Computed values

Recoil-free γ-ray resonance absorption by gold-197 in Mg<sub>3</sub>AuIn (space group C2/m, no. 12) was studied in r2SCAN meta-GGA, where its quadrupole splitting (QS) at the Au site equals 0.79 mm/s, its V<sub>zz</sub> at the Au nucleus equals 7.37 ×10²¹ V/m² and its (V<sub>xx</sub> − V<sub>yy</sub>)/V<sub>zz</sub> at the Au site equals 0.23. Within r2SCAN meta-GGA, recoil-free γ-ray resonance absorption by iridium-193 in YIrSi<sub>2</sub> (space group Immm, no. 71) is found to have a quadrupole splitting (QS) at the Ir site of -2.83 mm/s, a V<sub>zz</sub> at the Ir nucleus of -17.4 ×10²¹ V/m² and a (V<sub>xx</sub> − V<sub>yy</sub>)/V<sub>zz</sub> at the Ir site of 0.58.